{"formula": "Tm(OH)3", "sg": "R3c", "xc": "optB86b-vdW", "volume [Å³/atom]": 10.2}
{"formula": "CoK2H7", "sg": "P3m1", "xc": "GGA-PBE", "volume [Å³/atom]": 13.0}
{"formula": "Cu7K3Rb2P4", "sg": "P-3m1", "xc": "r²SCAN", "volume [Å³/atom]": 24.4}
{"formula": "PbHgPdBa5", "sg": "Fmmm", "xc": "r²SCAN", "volume [Å³/atom]": 40.5}
{"formula": "ZrY2CaO6", "sg": "R3", "xc": "GGA-PBEsol", "volume [Å³/atom]": 13.8}
{"formula": "TlPH2", "sg": "Cmcm", "case": "no spin", "xc": "r²SCAN", "volume [Å³/atom]": 19.5}
{"formula": "OsMnO4", "sg": "P2/c", "xc": "r2SCAN+U", "volume [Å³/atom]": 11.0}
{"formula": "NaLi2Zn3P3", "sg": "R3m", "case": "no spin", "xc": "r2SCAN+rVV10", "volume [Å³/atom]": 15.8}